Calculated properties

[LDA] InGaAl4Te6 (Cm) (remark: doubtful: it includes the strain energy of another functional's geometry): energy of mixing ΔE_mix (reference states: GaAl₂Te₃ and InAl₂Te₃, both in space group C2/m) = 2.479 meV/atom